Computed values

With transition-state theory with Eckart tunneling on PW6B95-D3(BJ)//ωB97X-D3(BJ), we obtain for the gas-phase insertion MoCp2Cl2 + SiH2 → Mo(SiH2Cl)Cp2Cl (remark: the same calculation in ωB97M-V missed its lab check on rates; spin-contaminated; overstated, as the saddle lies below the reactants; may be far slower at low pressure) a log10 of the high-pressure-limit rate constant (cm³ molecule⁻¹ s⁻¹) at 100 °C of -9.4, a log10 of the high-pressure-limit rate constant (cm³ molecule⁻¹ s⁻¹) at 200 °C of -9.7, a log10 of the high-pressure-limit rate constant (cm³ molecule⁻¹ s⁻¹) at 300 °C of -10.4 and a log10 of the high-pressure-limit rate constant (cm³ molecule⁻¹ s⁻¹) at 400 °C of -11.0.
With transition-state theory with Eckart tunneling on r2SCAN-D4//ωB97X-D3(BJ), we obtain for the bimolecular gas-phase addition step HF + RuOF4 → Ru(OH)F5 (remark: not checked against measurements; spin-contaminated; needs a change of spin, so may be far slower; another path, which needs no crossing of spins, may set the rate; may be far slower at low pressure) a log10 of the HPL rate coefficient (cm³ molecule⁻¹ s⁻¹) on the triplet PES at 100 °C of -24.2, a log10 of the HPL rate coefficient (cm³ molecule⁻¹ s⁻¹) on the triplet PES at 200 °C of -21.7, a log10 of the HPL rate coefficient (cm³ molecule⁻¹ s⁻¹) on the triplet PES at 300 °C of -20.0 and a log10 of the HPL rate coefficient (cm³ molecule⁻¹ s⁻¹) on the triplet PES at 400 °C of -18.7.
With transition-state theory with Eckart tunneling on ωB97M-V//ωB97X-D3(BJ), we obtain for the gas-phase ligand exchange NbH3Cp2 + AlCl3 → NbH3CpCl + AlCpCl2 (remark: not checked against measurements; the pair may be trapped as a complex) a log10 of the high-pressure-limit rate constant (cm³ molecule⁻¹ s⁻¹) at 100 °C of -26.2, a log10 of the high-pressure-limit rate constant (cm³ molecule⁻¹ s⁻¹) at 200 °C of -23.6, a log10 of the high-pressure-limit rate constant (cm³ molecule⁻¹ s⁻¹) at 300 °C of -22.1 and a log10 of the high-pressure-limit rate constant (cm³ molecule⁻¹ s⁻¹) at 400 °C of -21.0.
With transition-state theory with Eckart tunneling on PW6B95-D3(BJ)//ωB97X-D3(BJ), we obtain for the gas-phase reaction Ir(Me-amd)(CO)2 + NH2 → Ir(CH3NC(CH2)NCH3)(CO)2 + NH3 (Me-amd: N,N'-dimethylacetamidinate) (remark: not checked against measurements) a log10 of the high-pressure-limit rate constant (cm³ molecule⁻¹ s⁻¹) at 100 °C of -15.8, a log10 of the high-pressure-limit rate constant (cm³ molecule⁻¹ s⁻¹) at 200 °C of -15.4, a log10 of the high-pressure-limit rate constant (cm³ molecule⁻¹ s⁻¹) at 300 °C of -15.0 and a log10 of the high-pressure-limit rate constant (cm³ molecule⁻¹ s⁻¹) at 400 °C of -14.7.
With transition-state theory with Eckart tunneling on PBE0-D3(BJ)//ωB97X-D3(BJ), we obtain for WBr5 + SiHCl3 → W(SiCl3)Br4 + HBr (silylation, gas phase) (remark: not checked against measurements; strong spin-orbit coupling is left out) a log10 of the high-pressure-limit rate constant (cm³ molecule⁻¹ s⁻¹) at 100 °C of -30.1, a log10 of the high-pressure-limit rate constant (cm³ molecule⁻¹ s⁻¹) at 200 °C of -27.0, a log10 of the high-pressure-limit rate constant (cm³ molecule⁻¹ s⁻¹) at 300 °C of -25.0 and a log10 of the high-pressure-limit rate constant (cm³ molecule⁻¹ s⁻¹) at 400 °C of -23.5.
Calculations on the insertion channel of the gas-phase GeH2 + RhCl3 reaction leading to Rh(GeH2Cl)Cl2 with transition-state theory with Eckart tunneling on PBE0-D3(BJ)//ωB97X-D3(BJ) (remark: the same calculation in ωB97M-V missed its lab check on rates; in ωB97M-V at 300 °C it's limited by collisions, so only an upper bound; a ground state's spin is unsure; needs a change of spin, so may be far slower; overstated, as the saddle lies below the reactants; may be far slower at low pressure) yield a singlet-channel log₁₀[k∞(100 °C)/(cm³ molecule⁻¹ s⁻¹)] of -9.5, a singlet-channel log₁₀[k∞(200 °C)/(cm³ molecule⁻¹ s⁻¹)] of -9.5, a singlet-channel log₁₀[k∞(300 °C)/(cm³ molecule⁻¹ s⁻¹)] of -9.4 and a singlet-channel log₁₀[k∞(400 °C)/(cm³ molecule⁻¹ s⁻¹)] of -9.4.
With transition-state theory with Eckart tunneling on PBE0-D3(BJ)//ωB97X-D3(BJ), we obtain for the gas-phase protolysis Cu(hfac)(cod) + HI → Cu(cod)I + Hhfac (Hhfac: hexafluoroacetylacetone (enol), cod: 1,5-cyclooctadiene, hfac: hexafluoroacetylacetonate) (remark: the same calculation in ωB97M-V missed its lab check on rates) a log10 of the high-pressure-limit rate constant (cm³ molecule⁻¹ s⁻¹) at 100 °C of -14.8, a log10 of the high-pressure-limit rate constant (cm³ molecule⁻¹ s⁻¹) at 200 °C of -14.6, a log10 of the high-pressure-limit rate constant (cm³ molecule⁻¹ s⁻¹) at 300 °C of -14.4 and a log10 of the high-pressure-limit rate constant (cm³ molecule⁻¹ s⁻¹) at 400 °C of -14.3.
With transition-state theory with Eckart tunneling on r2SCAN-D4//ωB97X-D3(BJ), we obtain for the gas-phase reaction BBrF2 + HF → BF3 + HBr (remark: the same calculation in ωB97M-V missed its lab check on rates) a log10 of the high-pressure-limit rate constant (cm³ molecule⁻¹ s⁻¹) at 100 °C of -16.2, a log10 of the high-pressure-limit rate constant (cm³ molecule⁻¹ s⁻¹) at 200 °C of -15.5, a log10 of the high-pressure-limit rate constant (cm³ molecule⁻¹ s⁻¹) at 300 °C of -15.1 and a log10 of the high-pressure-limit rate constant (cm³ molecule⁻¹ s⁻¹) at 400 °C of -14.7.
With transition-state theory with Eckart tunneling on PBE0-D3(BJ)//ωB97X-D3(BJ), we obtain for the gas-phase reaction ZrCl4 + CH3SH → Zr(CH3S)Cl3 + HCl (remark: the same calculation in ωB97M-V missed its lab check on rates) a log10 of the high-pressure-limit rate constant (cm³ molecule⁻¹ s⁻¹) at 100 °C of -20.2, a log10 of the high-pressure-limit rate constant (cm³ molecule⁻¹ s⁻¹) at 200 °C of -18.7, a log10 of the high-pressure-limit rate constant (cm³ molecule⁻¹ s⁻¹) at 300 °C of -17.8 and a log10 of the high-pressure-limit rate constant (cm³ molecule⁻¹ s⁻¹) at 400 °C of -17.1.
With transition-state theory with Eckart tunneling on ωB97M-V//ωB97X-D3(BJ), we obtain for the oxo-transfer reaction Rh(CH2CHCH2)(CO)2 + N2O → RhO(CH2CHCH2)(CO)2 + N2 in the gas phase (remark: this method missed its lab check on rates; part of the path wasn't followed, so the barrier may be higher; a far lower saddle may exist) a log10 of the high-pressure-limit rate constant (cm³ molecule⁻¹ s⁻¹) at 100 °C of -38.8, a log10 of the high-pressure-limit rate constant (cm³ molecule⁻¹ s⁻¹) at 200 °C of -33.3, a log10 of the high-pressure-limit rate constant (cm³ molecule⁻¹ s⁻¹) at 300 °C of -29.7 and a log10 of the high-pressure-limit rate constant (cm³ molecule⁻¹ s⁻¹) at 400 °C of -27.1.
Calculations on the gas-phase reaction MoO2I2 + (CH3)2NNH2 → MoO2(CH3N(CH3)NH)I + HI with transition-state theory with Eckart tunneling on r2SCAN-D4//ωB97X-D3(BJ) (remark: the same calculation in ωB97M-V missed its lab check on rates) yield a log10 of the high-pressure-limit rate constant (cm³ molecule⁻¹ s⁻¹) at 100 °C of -16.5, a log10 of the high-pressure-limit rate constant (cm³ molecule⁻¹ s⁻¹) at 200 °C of -16.4, a log10 of the high-pressure-limit rate constant (cm³ molecule⁻¹ s⁻¹) at 300 °C of -16.4 and a log10 of the high-pressure-limit rate constant (cm³ molecule⁻¹ s⁻¹) at 400 °C of -16.3.
Calculations on the gas-phase oxidative addition of NH3 to Ru(CH2CHCH2)2 to form RuH(CH2CHCH2)2(NH2) with transition-state theory with Eckart tunneling on CCSD(T)//ωB97X-D3(BJ) (remark: the same calculation in ωB97M-V missed its lab check on rates; may be far slower at low pressure; its basis overbinds saddles with such heavy atoms, so the barrier is probably too low) yield a log10 of the high-pressure-limit rate constant (cm³ molecule⁻¹ s⁻¹) at 100 °C of -14.3, a log10 of the high-pressure-limit rate constant (cm³ molecule⁻¹ s⁻¹) at 200 °C of -14.2, a log10 of the high-pressure-limit rate constant (cm³ molecule⁻¹ s⁻¹) at 300 °C of -14.1 and a log10 of the high-pressure-limit rate constant (cm³ molecule⁻¹ s⁻¹) at 400 °C of -14.0.